Calculated properties

Q: What does TDDFT on the F centre (PBE0, in an embedded cluster) give for K3BrCl2 in P-3m1?
A: The mean energy of the F centre's absorption band by TDDFT is 2.39 eV, the photon energy of the lowest part of the F centre's band by TDDFT is 2.24 eV and the splitting of the F centre's band by TDDFT is 0.23 eV.